{"formula": "trigonal SnSe2(0001)/TiO2(101) (I41/amd) heterostructure", "xc": "r2SCAN+rVV10 with HSE06 band edges", "VBM of SnSe2 relative to TiO2 [eV]": 1.93, "CBM of SnSe2 relative to TiO2 [eV]": -0.396}
{"formula": "cubic CdSe(100)/cubic PbSe(100) heterostructure, lattice match 2", "xc": "r2SCAN+rVV10 with HSE06 band edges", "VBM of CdSe relative to PbSe [eV]": -0.944, "CBM of CdSe relative to PbSe [eV]": 0.136}
{"formula": "cubic CaO(100)/monoclinic In2Ge2O7(010) heterostructure", "xc": "r2SCAN+rVV10 with HSE06 band edges", "VBM of CaO relative to In2Ge2O7 [eV]": 1.34, "CBM of CaO relative to In2Ge2O7 [eV]": 2.78}
{"formula": "Fm-3m Cs2TeBr6(111) on Fd-3m Si(111)", "xc": "r2SCAN+rVV10 with HSE06 band edges", "VBM of Cs2TeBr6 relative to Si [eV]": -1.45, "CBM of Cs2TeBr6 relative to Si [eV]": -0.133}